Simulation summary

When tetragonal CdKRbO2 [I4mm, tetragonal] (-1.5% biaxial strain in the (001) plane) is calculated with HSE, the onset of strong absorption (10 per μm) is 4.204 eV, the reflectance at 589 nm is 8.044 %, the refractive index at 589 nm is 1.792, the extinction coefficient at 589 nm is 0.000, the refractive index at 193 nm is 1.807 and the extinction coefficient at 193 nm is 0.925.
We ran GGA-PBEsol on tetragonal AuHfSi2 [P4/nmm, tetragonal] and found that its lowest optical phonon at the zone centre (negative if imaginary) is -44.37 cm⁻¹.
We ran PET-OMAD-S (machine-learned potential) on tetragonal Al4BAs5 [I-4m2, tetragonal] and found that its formation energy is -0.23 eV per atom.
When rhombohedral GaAu2RuSc4 [R-3m, rhombohedral] is calculated with MACE-MPA-0 (machine-learned potential), the lowest optical phonon at the zone centre (negative if imaginary) is 48.62 cm⁻¹.